Computed values

r2SCAN predicts that V2CoF9 (space group P-3m1) has a largest atomic magnetic moment of 2.69 μB, a magnetization of 0.00 T, an abs((N_↑ − N_↓)/(N_↑ + N_↓)) at E_F of 100 % and an energy change from FM to the most stable non-FM ordering of -16 meV per magnetic atom.

r2SCAN gives AlMn6Ge (space group C2/m) a largest atomic magnetic moment of 3.54 μB, a magnetization of 0.00 T and an abs((N_↑ − N_↓)/(N_↑ + N_↓)) at E_F of 0.00 %.

r2SCAN gives Co2CaGe2 (space group I4/mmm) (remark: the magnetic order is undecided) a largest atomic magnetic moment of 0.55 μB, a magnetization of 0.00 T, an abs((N_↑ − N_↓)/(N_↑ + N_↓)) at E_F of 0.00 % and an energy change from FM to the most stable non-FM ordering of -1 meV per magnetic atom.

HSE06 gives FeMgAgF6 (space group P-31c) (remark: the magnetic order is undecided) a largest atomic magnetic moment of 4.12 μB, a magnetization of 0.00 T and an energy change from FM to the most stable non-FM ordering of 0.0 meV per magnetic atom.

r2SCAN+U gives CrCsF4 (space group P-62m) a largest atomic magnetic moment of 2.35 μB, a magnetization of 0.00 T and an energy change from FM to the most stable non-FM ordering of -17 meV per magnetic atom.

r2SCAN+U predicts that Ti4MnNiZnMgO12 (space group P1) has a largest atomic magnetic moment of 4.11 μB, a magnetization of 0.00 T and an energy change from FM to the most stable non-FM ordering of -2 meV per magnetic atom.

r2SCAN predicts that MnCo7 (space group Im-3m) has a largest atomic magnetic moment of 3.40 μB, a magnetization of 2.19 T, an abs((N_↑ − N_↓)/(N_↑ + N_↓)) at E_F of 59 % and an energy change from FM to the most stable non-FM ordering of 188 meV per magnetic atom.

r2SCAN+U gives VIrO5 (space group Pnma) a largest atomic magnetic moment of 0.37 μB, a magnetization of 0.00 T, an abs((N_↑ − N_↓)/(N_↑ + N_↓)) at E_F of 0.00 % and an energy change from FM to the most stable non-FM ordering of -13 meV per magnetic atom.

r2SCAN predicts that EuIrIn2 (space group Cmcm) has a largest atomic magnetic moment of 6.72 μB, a magnetization of 0.88 T, an abs((N_↑ − N_↓)/(N_↑ + N_↓)) at E_F of 45 % and an energy change from FM to the most stable non-FM ordering of 8 meV per magnetic atom.

r2SCAN predicts that Al4Fe5Si (space group P4/mmm) (remark: the magnetic order is undecided) has a largest atomic magnetic moment of 2.56 μB, a magnetization of 0.26 T, an abs((N_↑ − N_↓)/(N_↑ + N_↓)) at E_F of 22 % and an energy change from FM to the most stable non-FM ordering of -44 meV per magnetic atom.

r2SCAN+U gives FeTlO3 (space group Pnma) a largest atomic magnetic moment of 3.96 μB, a magnetization of 0.00 T and an energy change from FM to the most stable non-FM ordering of -189 meV per magnetic atom.

r2SCAN gives AlNiLa3S7 (space group P63) a largest atomic magnetic moment of 1.39 μB, a magnetization of 0.00 T and an energy change from FM to the most stable non-FM ordering of -31 meV per magnetic atom.

r2SCAN predicts that FeSr2N2 (space group C2/m) has a largest atomic magnetic moment of 2.59 μB, a magnetization of 0.00 T and an energy change from FM to the most stable non-FM ordering of -343.2 meV per magnetic atom.

r2SCAN gives RuY3O7 (space group Amm2) a largest atomic magnetic moment of 1.52 μB, a magnetization of 0.00 T and an energy change from FM to the most stable non-FM ordering of -15 meV per magnetic atom.

r2SCAN gives Ir8Fe (space group I4/mmm) a largest atomic magnetic moment of 3.07 μB, a magnetization of 0.17 T, an abs((N_↑ − N_↓)/(N_↑ + N_↓)) at E_F of 17 % and an energy change from FM to the most stable non-FM ordering of 103.5 meV per magnetic atom.

r2SCAN predicts that NiCo2V (space group R-3m) has a largest atomic magnetic moment of 1.13 μB, a magnetization of 0.30 T and an abs((N_↑ − N_↓)/(N_↑ + N_↓)) at E_F of 37 %.